DFT results

1. tetragonal CuSn2ZnO4 (space group P4mm): SevenNet-0 (machine-learned potential) (remark: doubtful: it includes the strain energy of another functional's geometry) formation energy -1.04 eV/atom
2. Suzuki-type Li6MgCl8 (space group Fm-3m): MACE-MPA-0 (machine-learned potential) formation energy -1.93 eV/atom
3. cubic KRbInCuCl6 (space group F-43m): DFT (PBEsol) formation energy -1.36 eV/atom
4. trigonal ordered Ge0.25Si0.75O2 (space group P3m1): revTPSS (remark: doubtful: it includes the strain energy of another functional's geometry) formation energy -2.43 eV/atom
5. AlGaO3 (space group R32): MACE-MPA-0 (machine-learned potential) formation energy -2.57 eV/atom
6. B2 MnHg: r2SCAN meta-GGA (remark: doubtful: it includes the strain energy of another functional's geometry) formation energy 0.03 eV/atom; vs measured: formation enthalpy -1 kcal/mol
7. tetragonal TlInAs2 (space group P4/mmm): DFT (PBEsol) formation energy 0.11 eV/atom
8. MgGeN2 (space group P3m1): DFT (PBE) formation energy -0.36 eV/atom
9. Co5Ni3Si2Ge2 (space group Pmm2): r2SCAN meta-GGA (remark: doubtful: it includes the strain energy of another functional's geometry) formation energy -0.20 eV/atom
10. tetragonal Fe7CoPtNi5 (space group P4mm): DFT (PBEsol) formation energy -0.03 eV/atom
11. hexagonal tungsten bronze NaW3O9 (space group P6/mmm): DFT-LDA (remark: doubtful: it includes the strain energy of another functional's geometry) formation energy -2.53 eV/atom
12. tetragonal PbCaTi2O6 (space group P4/mmm): DFT-LDA formation energy -3.02 eV/atom
13. hexagonal SrScGeH (space group P-6m2): DFT (PBEsol) formation energy -0.61 eV/atom
14. rhombohedral ordered Ga0.5Al1.5O3 (space group R-3), R-3 order with 12% unlike pairs: PBE+D3(BJ) (remark: doubtful: it includes the strain energy of another functional's geometry) formation energy -2.74 eV/atom
15. monoclinic SbNbO4 (space group P21/c): SevenNet-0 (machine-learned potential) formation energy -2.08 eV/atom
16. trigonal Al4B2N3Sb3 (space group P3m1): revTPSS (remark: doubtful: it includes the strain energy of another functional's geometry) formation energy -0.19 eV/atom
17. hexagonal molybdenum monocarbide (MoC) (space group P63/mmc): DFT (PBE) formation energy -0.04 eV/atom; vs measured: MoC (phase not stated): formation enthalpy -2 kcal/mol (298 K)
18. HfWSiGe (space group Pmmm): MACE-MPA-0 (machine-learned potential) formation energy -0.06 eV/atom
19. cementite (triiron carbide): DFT (PBEsol) formation energy -0.03 eV/atom; vs measured: formation enthalpy 21 kJ/mol (298 K)
20. monoclinic YSc2N3 (space group C2/c): PBE+rVV10L (remark: doubtful: it includes the strain energy of another functional's geometry) formation energy -1.89 eV/atom
21. Ca3LaPb8 (space group P-4m2): revTPSS (remark: doubtful: it includes the strain energy of another functional's geometry) formation energy -0.22 eV/atom
22. Sc5In2N7 (space group R-3m): PET-OMat-S (machine-learned potential) formation energy -1.31 eV/atom
23. Er2GdAl2 (space group Pnnm): PBE+U formation energy -0.31 eV/atom
24. ordered W0.5Mo0.5Se2, 2D sheet: SevenNet-0 (machine-learned potential) (remark: doubtful) formation energy -0.67 eV/atom
25. Co2NiSi6 (space group P-3m1): r2SCAN meta-GGA (remark: doubtful: it includes the strain energy of another functional's geometry) formation energy -0.42 eV/atom
26. orthorhombic ordered Mg0.5Zn0.5Br2 (space group Cmmm): DFT (PBE) formation energy -1.17 eV/atom
27. orthorhombic PrFe6Ge6 (space group Cmcm): DFT (PBE) formation energy -0.23 eV/atom
28. monoclinic lanthanum aluminum oxide (LaAlO3) (space group Cm): DFT (PBE) formation energy -3.10 eV/atom; vs measured: La2Al2O6 (R-3c): formation enthalpy -3588 kJ/mol (298 K)
29. MgZn4O5 (space group I-4m2): r2SCAN meta-GGA (remark: doubtful: it includes the strain energy of another functional's geometry) formation energy -1.90 eV/atom
30. hexagonal BiVSe4 (space group P-6m2): PET-OMat-S (machine-learned potential) (remark: doubtful: it includes the strain energy of another functional's geometry) formation energy -0.20 eV/atom
31. trigonal SnSeTe (space group P3m1): PET-OMat-S (machine-learned potential) (remark: doubtful: it includes the strain energy of another functional's geometry) formation energy -0.18 eV/atom
32. L12 Pt3Mn (space group Pm-3m), spins ferromagnetic: r2SCAN meta-GGA formation energy -0.53 eV/atom